Relaxed structures from a DFT study of an N dangling bond (backed by two Si and one Ga) near the interface of Si3N4 on the polar faces of GaN

They can include metastable forms and reference structures, such as a clean host or a free molecule. Learned potentials proposed many of the starting structures, and made any amorphous part.

A reaction's end (Ga75H22N146Si50, charge +1), relaxed in r2SCAN:
293
Lattice="11.4786 0 0 -0.4415 11.4701 0 -0.2932 -0.2245 23.9293" pbc="T T T"
H 7.248 10.287 0.024
N 10.162 1.231 0.445
N 0.034 6.629 0.546
N 9.185 4.404 0.69
N 1.687 0.431 0.832
N 6.993 1.963 0.792
N 3.84 2.713 0.846
N 0.764 3.566 0.839
N 6.133 4.978 0.774
N 2.168 8.854 0.832
N 10.54 9.633 0.784
N 4.302 11.09 0.784
N 3.058 5.773 0.862
N 8.305 7.351 0.931
N 5.265 8.075 0.896
N 7.418 10.399 1.012
Ga 8.735 2.497 1.259
Ga 9.233 10.967 1.321
Ga 0.407 1.676 1.363
Ga 5.695 3.167 1.417
Ga 10.952 4.871 1.427
Ga 4.75 6.259 1.422
Ga 1.787 7.027 1.37
Ga 10.135 7.839 1.354
Ga 0.843 10.182 1.387
Ga 6.532 0.271 1.45
Ga 3.37 0.899 1.46
Ga 2.585 4.085 1.474
Ga 7.847 5.558 1.47
Ga 3.917 9.334 1.494
Ga 6.998 8.61 1.563
N 0.356 1.734 3.337
N 8.796 2.498 3.271
N 10.967 4.824 3.344
N 10.107 7.839 3.313
N 9.221 10.931 3.297
N 6.534 0.19 3.401
N 3.472 0.941 3.407
N 5.655 3.252 3.374
N 2.57 3.995 3.413
N 7.876 5.54 3.386
N 4.814 6.308 3.389
N 1.693 7.082 3.353
N 3.909 9.357 3.411
N 0.816 10.118 3.36
N 7.002 8.604 3.465
Ga 1.681 0.443 3.992
Ga 10.092 1.229 3.992
Ga 7.013 1.988 3.964
Ga 3.901 2.726 4.031
Ga 0.803 3.501 4.003
Ga 9.211 4.258 3.988
Ga 6.102 5.022 4.024
Ga 3.024 5.799 3.988
Ga -0.051 6.594 4.019
Ga 8.352 7.326 4.019
Ga 2.122 8.855 4.021
Ga 10.532 9.639 3.975
Ga 7.456 10.419 4.006
Ga 5.228 8.076 4.058
Ga 4.343 11.15 4.054
N 7.009 1.977 5.934
N 9.215 4.26 5.94
N 10.529 9.634 5.935
N 1.686 0.447 5.964
N 10.093 1.211 5.955
N 3.901 2.73 5.982
N 0.807 3.497 5.96
N 6.115 5.021 5.966
N 3.02 5.792 5.951
N -0.066 6.568 5.966
N 8.344 7.328 5.959
N 5.224 8.083 5.991
N 2.13 8.863 5.97
N 7.453 10.401 5.957
N 4.341 11.148 5.997
Ga 6.557 0.197 6.593
Ga 3.446 0.952 6.622
Ga 0.376 1.717 6.627
Ga 8.766 2.477 6.591
Ga 5.673 3.231 6.592
Ga 2.575 4.01 6.6
Ga 10.978 4.774 6.595
Ga 7.885 5.537 6.566
Ga 4.783 6.287 6.597
Ga 1.712 7.073 6.591
Ga 10.103 7.864 6.598
Ga 7.003 8.609 6.569
Ga 3.894 9.361 6.609
Ga 0.808 10.139 6.617
Ga 9.216 10.899 6.605
N 8.764 2.476 8.548
N 5.666 3.221 8.546
N 7.882 5.542 8.508
N 4.786 6.271 8.546
N 1.716 7.072 8.536
N 10.109 7.883 8.549
N 6.996 8.602 8.51
N 6.543 0.182 8.552
N 3.446 0.949 8.581
N 0.383 1.708 8.605
N 2.575 4.002 8.562
N 10.989 4.772 8.554
N 3.893 9.345 8.552
N 0.818 10.134 8.589
N 9.214 10.89 8.563
Ga 9.203 4.277 9.137
Ga -0.054 6.584 9.134
Ga 8.333 7.336 9.113
Ga 5.234 8.066 9.13
Ga 10.084 1.197 9.21
Ga 6.995 1.961 9.18
Ga 3.896 2.733 9.21
Ga 0.832 3.492 9.238
Ga 6.126 5.002 9.15
Ga 3.012 5.784 9.193
Ga 2.134 8.844 9.21
Ga 7.438 10.377 9.166
Ga 4.323 11.128 9.178
Ga 1.706 0.428 9.278
Ga 10.544 9.661 9.27
N 8.344 7.349 11.036
N 6.993 1.945 11.15
N 9.197 4.306 11.078
N 6.138 4.968 11.111
N 3.003 5.784 11.144
N -0.058 6.61 11.064
N 5.241 8.025 11.069
N 7.415 10.364 11.112
N 4.286 11.079 11.127
N 10.062 1.192 11.16
N 3.893 2.739 11.172
N 0.828 3.502 11.247
N 2.147 8.814 11.174
N 1.72 0.415 11.27
N 10.559 9.707 11.291
Ga 10.969 4.842 11.627
Ga 6.495 0.134 11.709
Ga 8.772 2.505 11.709
Ga 7.863 5.602 11.701
Ga 4.794 6.238 11.697
Ga 10.091 7.877 11.711
Ga 6.994 8.573 11.684
Ga 3.934 9.265 11.731
Ga 5.665 3.197 11.751
Ga 1.679 7.036 11.808
Ga 3.496 0.946 11.865
Ga 0.344 1.683 11.862
Ga 2.605 4.035 11.913
Ga 9.114 10.932 11.891
Ga 0.92 10.088 11.963
H 3.791 1.109 13.449
H 0.232 1.535 13.411
N 8.955 2.944 13.544
N 6.205 0.074 13.56
N 10.812 5.203 13.611
N 5.012 6.094 13.599
N 9.986 7.818 13.626
N 6.978 8.23 13.571
N 8.089 5.753 13.655
N 1.402 7.126 13.742
N 4.065 8.674 13.738
N 2.954 4.276 13.794
N 8.614 10.882 13.833
N 5.582 3.136 13.872
N 1.579 9.806 13.95
H 6.555 3.417 14.033
H 0.022 4.545 14
Si 9.194 4.574 13.994
H 8.79 9.887 13.987
Si 8.388 7.399 14.145
H 4.273 9.609 14.124
Si 5.497 7.6 14.186
Si -0.215 6.856 14.264
H 0.459 2.656 14.443
Si 4.559 4.648 14.351
Si 2.399 8.326 14.475
Si 5.628 1.342 14.565
Si 7.099 11.214 14.589
Si 8.714 2.301 15.104
H 9.872 10.61 15.097
N 0.578 3.393 15.152
Si 0.966 10.599 15.245
N 7.327 1.406 15.32
Si 2.199 3.925 15.265
N 1.546 0.796 15.536
N 9.105 4.052 15.696
N 10.714 10.657 15.702
N 8.47 7.881 15.846
N 4.688 0.483 15.897
N 3.371 2.754 15.855
N 5.702 7.667 15.899
N 6.621 10.216 15.907
N 10.144 1.836 15.994
N -0.41 6.781 16.01
N 4.713 4.843 16.086
Si 10.718 3.438 16.219
N 2.809 8.043 16.172
Si -0.037 0.843 16.345
Si 3.063 1.192 16.29
H 8.653 4.652 16.381
N 1.955 5.268 16.398
Si 7.038 8.624 16.427
Si 9.782 7.568 16.901
Si 4.388 7.938 16.898
N 1.284 10.016 16.885
Si 5.302 10.877 16.901
Si 4.541 3.358 16.989
H 6.408 2.044 17.077
Si 3.453 5.41 17.206
Si 0.513 5.792 17.154
Si -0.335 10.182 17.365
N 4.254 9.597 17.508
N 11.062 4.264 17.611
Si 2.526 9.169 17.603
N 5.696 2.375 17.727
H 6.818 6.035 17.835
N 2.611 1.364 17.929
N 10.279 8.916 17.939
N -0.11 0.307 18.028
N 9.392 6.428 18.096
N 4.074 6.711 18.102
N 7.085 8.782 18.146
N 6.856 0.137 18.175
N 3.497 4.017 18.201
H 2.145 0.597 18.389
N 0.604 6.774 18.587
H 8.694 2.154 18.849
Si 7.923 5.995 18.809
Si 2.683 2.743 18.946
Si 7.368 10.373 18.882
N 9.674 2.215 19.108
Si 10.062 3.9 19.074
Si 5.906 1.278 19.163
N 8.354 4.422 19.339
N 2.113 8.862 19.33
Si 10.373 0.689 19.447
Si 10.569 6.522 19.379
N 8.981 10.685 19.498
Si 6.504 8.136 19.719
Si 10.095 9.299 19.661
Si 4.284 6.284 19.831
Si 1.609 7.279 19.949
N 4.976 -0.065 19.951
N 1.299 3.033 19.961
N 3.825 2.3 20.121
N 10.94 4.99 20.076
N 5.43 4.903 20.167
N 2.567 5.869 20.268
N 7.495 6.866 20.25
N 9.893 7.773 20.323
N 4.897 7.932 20.272
N 6.645 9.762 20.318
N 6.408 2.476 20.374
N 2.145 0.325 20.503
Si 7.113 4.044 20.452
Si 1.134 4.66 20.623
N -0.027 9.894 20.584
Si 1.723 10.07 20.587
Si 3.779 0.74 20.806
Si 4.899 3.371 20.768
Si 4.782 9.741 20.81
N 10.997 0.932 21.146
Si 1.136 1.603 21.062
H -0.384 10.706 21.108
Si 8.692 7.373 21.484
H 0.161 8.236 21.524
N 0.703 7.373 21.559
N 3.137 9.882 21.677
Si 7.26 10.103 21.924
N 8.365 0.294 22.143
N 7.366 4.308 22.181
N 0.777 4.834 22.325
N 8.208 8.755 22.318
N 4.518 3.64 22.42
N 9.548 6.027 22.363
N 5.529 10.152 22.404
H 7.566 0.831 22.505
N 4.08 0.941 22.477
Si 9.804 1.26 22.521
N 1.682 2.308 22.537
N 10.125 3.036 22.519
H 5.496 6.12 22.571
Si -0.161 6.241 22.661
Si 8.972 4.396 22.848
Si 5.787 4.725 22.96
Si 4.052 10.829 22.97
Si 3.432 2.407 23.058
Si 0.384 3.355 23.05
H 1.932 8.626 23.739
H 10.175 9.393 23.692
H 7.954 7.272 23.85
H 5.01 7.9 23.805

A reaction's end (Ga75H22N146Si50, charge +1), relaxed in r2SCAN:
293
Lattice="11.4786 0 0 -0.4415 11.4701 0 -0.2932 -0.2245 23.9293" pbc="T T T"
H 7.247 10.291 0.026
N 10.161 1.23 0.446
N 0.033 6.628 0.548
N 9.184 4.403 0.691
N 1.687 0.431 0.838
N 6.993 1.964 0.796
N 3.839 2.713 0.845
N 0.763 3.565 0.841
N 6.132 4.979 0.772
N 2.168 8.855 0.834
N 10.54 9.633 0.786
N 4.303 11.091 0.786
N 3.057 5.774 0.866
N 8.306 7.352 0.933
N 5.266 8.076 0.897
N 7.419 10.401 1.015
Ga 8.737 2.496 1.256
Ga 9.234 10.969 1.32
Ga 6.532 0.272 1.45
Ga 0.405 1.676 1.362
Ga 5.693 3.168 1.414
Ga 10.951 4.872 1.426
Ga 4.751 6.261 1.42
Ga 1.786 7.028 1.37
Ga 10.135 7.839 1.354
Ga 0.843 10.182 1.388
Ga 3.372 0.9 1.459
Ga 2.584 4.085 1.471
Ga 7.847 5.558 1.467
Ga 3.918 9.336 1.494
Ga 6.999 8.611 1.564
N 0.357 1.738 3.339
N 8.798 2.501 3.272
N 10.968 4.829 3.345
N 10.108 7.842 3.316
N 9.222 10.934 3.299
N 6.534 0.194 3.402
N 3.474 0.945 3.408
N 5.655 3.257 3.373
N 2.571 3.999 3.413
N 7.877 5.545 3.386
N 4.815 6.312 3.389
N 1.693 7.086 3.356
N 3.91 9.36 3.413
N 0.816 10.12 3.363
N 7.004 8.607 3.468
Ga 1.682 0.447 3.989
Ga 10.093 1.233 3.991
Ga 7.014 1.993 3.961
Ga 3.902 2.73 4.029
Ga 0.804 3.505 4
Ga 9.212 4.262 3.986
Ga 6.103 5.026 4.022
Ga 3.025 5.803 3.985
Ga -0.051 6.598 4.02
Ga 8.354 7.33 4.019
Ga 2.123 8.859 4.021
Ga 10.533 9.643 3.976
Ga 7.457 10.424 4.005
Ga 5.229 8.08 4.058
Ga 4.345 11.154 4.053
N 7.01 1.983 5.933
N 9.217 4.268 5.94
N 10.531 9.64 5.939
N 1.689 0.452 5.964
N 10.095 1.218 5.955
N 3.903 2.737 5.982
N 0.809 3.503 5.959
N 6.117 5.027 5.966
N 3.023 5.799 5.952
N -0.065 6.575 5.971
N 8.346 7.336 5.963
N 5.226 8.09 5.993
N 2.132 8.869 5.973
N 7.455 10.408 5.958
N 4.343 11.154 5.998
Ga 6.559 0.204 6.591
Ga 3.448 0.958 6.62
Ga 0.379 1.723 6.623
Ga 8.766 2.484 6.586
Ga 5.675 3.238 6.59
Ga 2.578 4.016 6.597
Ga 10.98 4.78 6.593
Ga 7.886 5.545 6.565
Ga 4.785 6.294 6.597
Ga 1.715 7.08 6.591
Ga 10.105 7.872 6.601
Ga 7.004 8.618 6.569
Ga 3.897 9.368 6.61
Ga 0.811 10.146 6.617
Ga 9.217 10.906 6.604
N 8.764 2.487 8.543
N 5.668 3.232 8.546
N 7.884 5.554 8.511
N 4.79 6.28 8.548
N 1.721 7.081 8.54
N 6.997 8.615 8.515
N 6.546 0.191 8.552
N 3.449 0.958 8.581
N 0.388 1.716 8.601
N 2.578 4.01 8.561
N 10.993 4.78 8.555
N 10.113 7.895 8.562
N 3.895 9.353 8.555
N 0.821 10.143 8.594
N 9.215 10.9 8.564
Ga 9.205 4.284 9.132
Ga -0.046 6.589 9.127
Ga 8.331 7.347 9.107
Ga 5.235 8.075 9.132
Ga 10.086 1.211 9.205
Ga 6.996 1.971 9.179
Ga 3.899 2.741 9.21
Ga 0.838 3.497 9.234
Ga 6.128 5.009 9.151
Ga 3.018 5.79 9.193
Ga 2.138 8.854 9.213
Ga 7.44 10.392 9.171
Ga 4.326 11.137 9.179
Ga 1.711 0.438 9.279
Ga 10.548 9.682 9.271
N 8.348 7.366 11.042
N 10.064 1.206 11.144
N 6.993 1.957 11.146
N 9.2 4.319 11.073
N 6.144 4.979 11.115
N 3.009 5.79 11.145
N -0.051 6.615 11.071
N 5.246 8.034 11.072
N 7.414 10.38 11.117
N 4.286 11.089 11.126
N 3.895 2.748 11.17
N 0.832 3.51 11.245
N 2.151 8.822 11.18
N 1.723 0.423 11.27
N 10.562 9.723 11.317
Ga 10.972 4.839 11.617
Ga 10.101 7.889 11.634
Ga 6.492 0.151 11.716
Ga 8.773 2.51 11.707
Ga 7.87 5.611 11.691
Ga 4.8 6.247 11.703
Ga 6.992 8.595 11.687
Ga 3.94 9.278 11.735
Ga 5.666 3.204 11.759
Ga 1.694 7.044 11.806
Ga 3.497 0.957 11.866
Ga 0.34 1.688 11.859
Ga 2.608 4.039 11.916
Ga 9.096 10.959 11.916
Ga 0.938 10.104 11.984
H 3.785 1.111 13.449
H 0.218 1.535 13.402
N 8.92 2.984 13.531
N 6.201 0.079 13.563
N 10.81 5.223 13.608
N 8.143 5.815 13.641
N 5.015 6.102 13.605
N 10.025 7.854 13.647
N 6.962 8.256 13.572
N 1.432 7.12 13.75
N 4.067 8.692 13.742
N 2.946 4.284 13.794
N 8.594 11.085 13.794
N 5.566 3.143 13.86
H 6.54 3.408 14.038
H 0.009 4.542 14.01
Si 9.19 4.592 14.012
H 10.214 8.811 13.963
N 1.554 9.792 13.966
H 4.283 9.627 14.126
Si 8.333 7.431 14.178
Si 5.485 7.613 14.194
Si -0.136 6.789 14.309
H 0.455 2.647 14.44
Si 4.551 4.651 14.352
H 9.359 10.866 14.441
Si 2.412 8.344 14.493
Si 5.606 1.34 14.577
Si 7.102 11.246 14.592
Si 8.691 2.283 15.074
N 0.558 3.409 15.124
N 7.275 1.443 15.345
Si 2.19 3.912 15.263
Si 0.924 10.589 15.27
N 1.507 0.8 15.509
N 9.104 4.055 15.695
N 10.698 10.58 15.693
N 3.358 2.739 15.847
N 8.484 7.902 15.847
N 4.66 0.468 15.897
N 5.718 7.674 15.901
N 6.625 10.235 15.906
N 10.116 1.825 15.964
N -0.403 6.774 16.021
N 4.705 4.831 16.085
Si 10.711 3.409 16.214
N 2.825 8.034 16.175
Si -0.123 0.744 16.28
Si 3.014 1.176 16.281
H 8.665 4.643 16.397
N 1.948 5.259 16.395
Si 7.045 8.651 16.431
Si 9.792 7.581 16.92
Si 4.401 7.929 16.906
N 1.327 10.029 16.912
Si 5.295 10.881 16.903
Si 4.525 3.34 16.986
H 6.397 2.042 17.077
Si 3.449 5.401 17.206
Si 0.512 5.763 17.174
Si -0.324 10.168 17.327
N 4.276 9.582 17.522
N 11.057 4.243 17.607
Si 2.547 9.167 17.623
N 5.68 2.364 17.73
H 6.82 6.034 17.832
N 2.588 1.356 17.927
N -0.137 0.291 18.007
N 10.318 8.897 17.956
N 9.394 6.422 18.092
N 4.078 6.699 18.102
N 7.097 8.781 18.147
N 6.856 0.134 18.181
N 3.483 4.006 18.196
H 2.066 0.606 18.353
N 0.609 6.751 18.596
H 8.686 2.141 18.848
Si 7.923 5.989 18.807
Si 2.671 2.73 18.943
Si 7.372 10.371 18.888
N 9.665 2.203 19.111
Si 10.057 3.885 19.075
Si 5.901 1.272 19.164
N 8.351 4.416 19.336
N 2.121 8.847 19.345
Si 10.374 0.673 19.427
Si 10.568 6.514 19.384
N 8.982 10.67 19.508
Si 6.505 8.132 19.718
Si 10.108 9.292 19.661
Si 4.285 6.276 19.833
N 4.973 -0.071 19.955
N 1.293 3.025 19.964
Si 1.613 7.268 19.959
N 3.819 2.295 20.118
N 10.934 4.977 20.076
N 5.43 4.896 20.166
N 7.496 6.861 20.248
N 2.571 5.858 20.274
N 9.894 7.766 20.326
N 4.899 7.924 20.272
N 6.642 9.757 20.32
N 6.404 2.47 20.375
Si 7.11 4.037 20.45
N 2.143 0.317 20.509
Si 1.13 4.65 20.624
N -0.024 9.883 20.601
Si 1.723 10.062 20.594
Si 3.775 0.737 20.804
Si 4.895 3.365 20.765
Si 4.781 9.736 20.812
N 10.993 0.926 21.142
Si 1.13 1.593 21.063
H -0.382 10.696 21.121
Si 8.692 7.368 21.483
H 0.167 8.23 21.528
N 0.705 7.364 21.565
N 3.138 9.875 21.685
Si 7.259 10.096 21.924
N 8.363 0.286 22.147
N 7.364 4.304 22.18
N 0.774 4.827 22.327
N 8.204 8.746 22.322
N 4.515 3.637 22.418
N 9.547 6.022 22.365
N 5.53 10.147 22.408
H 7.565 0.824 22.509
N 4.079 0.939 22.477
Si 9.804 1.254 22.511
N 1.678 2.302 22.539
N 10.122 3.031 22.52
H 5.493 6.118 22.568
Si -0.162 6.235 22.661
Si 8.97 4.392 22.847
Si 5.785 4.722 22.955
Si 4.052 10.827 22.969
Si 3.429 2.404 23.056
Si 0.381 3.349 23.05
H 1.933 8.628 23.741
H 10.176 9.393 23.694
H 5.012 7.904 23.807
H 7.956 7.278 23.851

A reaction's end (Ga75H22N146Si50, charge +1), relaxed in r2SCAN:
293
Lattice="11.4786 0 0 -0.4415 11.4701 0 -0.2932 -0.2245 23.9293" pbc="T T T"
H 7.241 10.296 0.026
N 10.162 1.226 0.451
N 0.034 6.625 0.544
N 9.18 4.403 0.692
N 1.687 0.428 0.838
N 6.993 1.964 0.79
N 3.843 2.708 0.844
N 0.76 3.563 0.842
N 6.118 4.977 0.767
N 2.167 8.855 0.833
N 10.539 9.632 0.786
N 4.304 11.093 0.781
N 3.055 5.774 0.859
N 8.301 7.351 0.926
N 5.263 8.077 0.897
N 7.417 10.402 1.013
Ga 8.735 2.497 1.262
Ga 9.234 10.966 1.327
Ga 0.406 1.674 1.369
Ga 5.694 3.166 1.42
Ga 10.95 4.872 1.427
Ga 4.744 6.263 1.426
Ga 1.784 7.027 1.371
Ga 10.133 7.837 1.351
Ga 0.84 10.18 1.393
Ga 6.534 0.275 1.456
Ga 3.369 0.897 1.468
Ga 2.583 4.086 1.471
Ga 7.838 5.558 1.463
Ga 3.915 9.337 1.496
Ga 6.997 8.612 1.564
N 0.355 1.74 3.341
N 8.794 2.504 3.272
N 10.965 4.832 3.344
N 10.104 7.846 3.311
N 9.219 10.937 3.301
N 6.532 0.198 3.404
N 3.472 0.947 3.411
N 5.653 3.259 3.373
N 2.569 4.002 3.41
N 7.87 5.549 3.38
N 4.811 6.317 3.389
N 1.691 7.089 3.353
N 3.908 9.366 3.412
N 0.813 10.124 3.364
N 7 8.612 3.465
Ga 1.679 0.449 3.996
Ga 10.09 1.237 3.996
Ga 7.011 1.996 3.968
Ga 3.899 2.734 4.033
Ga 0.801 3.509 4.003
Ga 9.208 4.268 3.985
Ga 6.099 5.031 4.025
Ga 3.021 5.807 3.99
Ga -0.054 6.603 4.019
Ga 8.35 7.334 4.019
Ga 2.12 8.862 4.024
Ga 10.53 9.646 3.979
Ga 7.455 10.427 4.011
Ga 5.226 8.084 4.061
Ga 4.343 11.157 4.061
N 7.005 1.989 5.935
N 9.212 4.277 5.935
N 10.527 9.649 5.938
N 1.685 0.459 5.966
N 10.091 1.226 5.958
N 3.899 2.745 5.982
N 0.806 3.512 5.957
N 6.112 5.035 5.964
N 3.018 5.807 5.952
N -0.069 6.585 5.964
N 8.341 7.346 5.958
N 5.223 8.098 5.993
N 2.127 8.878 5.972
N 7.452 10.416 5.961
N 4.34 11.162 6.003
Ga 6.558 0.21 6.6
Ga 3.443 0.968 6.624
Ga 0.377 1.734 6.627
Ga 8.761 2.495 6.587
Ga 5.671 3.246 6.594
Ga 2.573 4.026 6.602
Ga 10.976 4.791 6.592
Ga 7.882 5.556 6.565
Ga 4.781 6.302 6.601
Ga 1.708 7.088 6.595
Ga 10.1 7.88 6.602
Ga 7.002 8.626 6.576
Ga 3.891 9.373 6.613
Ga 0.806 10.154 6.624
Ga 9.214 10.913 6.61
N 8.756 2.501 8.54
N 5.664 3.242 8.546
N 10.988 4.794 8.545
N 7.878 5.571 8.502
N 4.785 6.294 8.548
N 1.712 7.093 8.537
N 6.994 8.63 8.52
N 6.545 0.198 8.563
N 3.442 0.972 8.582
N 0.387 1.731 8.603
N 2.573 4.023 8.561
N 10.106 7.909 8.552
N 3.888 9.361 8.554
N 0.815 10.156 8.598
N 9.213 10.914 8.571
Ga 9.201 4.305 9.128
Ga -0.058 6.605 9.138
Ga 8.332 7.359 9.121
Ga 5.232 8.087 9.138
Ga 10.083 1.232 9.194
Ga 6.99 1.983 9.184
Ga 3.895 2.757 9.213
Ga 0.828 3.519 9.24
Ga 6.126 5.024 9.153
Ga 3.009 5.806 9.195
Ga 2.13 8.863 9.221
Ga 7.442 10.399 9.181
Ga 4.315 11.145 9.17
Ga 1.705 0.449 9.288
Ga 10.543 9.683 9.28
N 8.341 7.385 11.04
N 10.06 1.249 11.137
N 9.191 4.346 11.054
N 6.138 4.995 11.105
N 3.001 5.808 11.142
N -0.066 6.64 11.06
N 5.244 8.055 11.078
N 4.274 11.098 11.113
N 6.988 1.964 11.154
N 3.894 2.767 11.175
N 0.821 3.533 11.24
N 2.14 8.837 11.181
N 7.43 10.396 11.151
N 1.724 0.439 11.289
N 10.553 9.749 11.319
Ga 10.953 4.873 11.649
Ga 6.48 0.156 11.697
Ga 8.767 2.57 11.693
Ga 7.867 5.631 11.713
Ga 4.792 6.259 11.695
Ga 10.088 7.904 11.732
Ga 6.996 8.594 11.703
Ga 3.926 9.284 11.742
Ga 3.503 0.977 11.843
Ga 5.671 3.23 11.767
Ga 1.669 7.053 11.811
Ga 0.344 1.722 11.856
Ga 2.594 4.061 11.915
Ga 9.125 11.003 11.854
Ga 0.924 10.107 12.006
H 0.185 1.534 13.393
N 6.101 -0.02 13.53
H 3.901 1.172 13.459
N 8.912 2.956 13.551
N 10.778 5.199 13.585
N 8.068 5.787 13.635
N 5.003 6.109 13.595
N 9.993 7.825 13.634
N 6.977 8.299 13.603
N 1.394 7.119 13.739
N 4.048 8.679 13.745
N 2.939 4.275 13.792
N 9.003 -0.003 13.936
N 5.574 3.145 13.856
H -0.031 4.533 13.999
N 1.558 9.81 13.962
H 6.543 3.387 14.092
Si 9.131 4.578 14.079
Si 8.396 7.427 14.149
H 4.245 9.622 14.115
Si 5.488 7.614 14.188
Si 4.545 4.654 14.339
Si -0.227 6.832 14.261
H 0.423 2.662 14.435
Si 5.527 1.316 14.508
Si 2.372 8.328 14.474
H 9.304 10.973 14.479
Si 6.939 11.172 14.608
Si 8.802 1.715 14.703
N 0.533 3.388 15.15
Si 0.872 10.585 15.248
N 7.217 1.36 15.293
Si 2.157 3.901 15.253
N 1.492 0.797 15.485
N 9.187 4.33 15.748
N 10.648 10.638 15.685
N 3.352 2.725 15.831
N 4.604 0.425 15.867
N 10.065 1.828 15.902
N 5.684 7.649 15.906
N 8.465 7.866 15.864
N 6.563 10.182 15.941
N -0.393 6.777 16.015
N 4.691 4.833 16.073
Si 10.589 3.45 16.165
N 2.789 8.029 16.171
Si -0.127 0.806 16.262
Si 2.982 1.168 16.259
H 9.034 5.12 16.359
N 1.941 5.239 16.397
Si 7.029 8.582 16.441
Si 5.161 10.805 16.831
Si 4.523 3.34 16.946
Si 9.809 7.582 16.898
Si 4.359 7.9 16.897
N 1.276 10.029 16.897
H 6.419 2.119 17.023
Si 3.434 5.381 17.2
Si 0.492 5.736 17.152
Si -0.375 10.207 17.304
H 7.471 0.677 17.507
N 4.226 9.554 17.536
N 11.065 4.176 17.613
Si 2.478 9.139 17.598
N 5.681 2.36 17.686
H 6.824 6.037 17.84
N 2.578 1.328 17.909
N 10.304 8.916 17.946
N -0.149 0.337 17.999
N 9.411 6.428 18.091
N 4.056 6.683 18.103
N 6.881 0.165 18.175
N 3.502 3.986 18.19
N 7.078 8.768 18.157
H 2.012 0.6 18.316
N 0.612 6.738 18.584
Si 7.943 5.988 18.796
Si 2.715 2.694 18.922
Si 7.409 10.317 18.913
Si 10.059 3.871 19.042
N 9.627 2.194 19.144
Si 5.771 1.378 19.189
N 2.105 8.836 19.336
Si 10.384 0.682 19.429
N 8.373 4.438 19.371
Si 10.582 6.487 19.38
H 8.689 2.186 19.54
N 8.998 10.667 19.506
Si 6.505 8.11 19.728
Si 10.13 9.276 19.651
Si 4.272 6.271 19.827
N 5.008 -0.116 19.921
Si 1.605 7.255 19.946
N 4 2.195 19.975
N 1.414 3.01 20.013
N 10.962 4.947 20.065
N 5.426 4.904 20.17
N 2.574 5.853 20.276
N 7.506 6.854 20.25
N 9.912 7.753 20.322
N 4.897 7.919 20.271
N 6.654 9.746 20.324
N 6.453 2.503 20.38
N 2.158 0.317 20.495
Si 7.114 4.092 20.462
Si 1.157 4.64 20.623
N -0.018 9.883 20.6
Si 1.721 10.055 20.577
Si 3.802 0.67 20.792
Si 4.92 3.361 20.761
Si 4.791 9.716 20.809
Si 1.147 1.579 21.077
H -0.383 10.691 21.125
N 11.007 0.914 21.156
Si 8.708 7.361 21.479
H 0.174 8.218 21.533
N 0.715 7.355 21.566
N 3.15 9.895 21.661
Si 7.272 10.091 21.931
N 8.372 0.284 22.142
N 7.349 4.333 22.195
N 0.786 4.814 22.326
N 8.217 8.742 22.316
N 4.485 3.628 22.394
N 9.557 6.013 22.36
N 5.536 10.138 22.403
H 7.574 0.822 22.504
N 4.095 0.939 22.455
Si 9.814 1.248 22.528
N 10.117 3.025 22.523
N 1.678 2.277 22.561
H 5.442 6.115 22.566
Si -0.152 6.223 22.658
Si 8.966 4.393 22.852
Si 5.76 4.726 22.955
Si 4.064 10.828 22.97
Si 3.423 2.389 23.061
Si 0.381 3.342 23.053
H 1.927 8.626 23.741
H 10.177 9.395 23.694
H 7.951 7.277 23.846
H 5.007 7.901 23.807
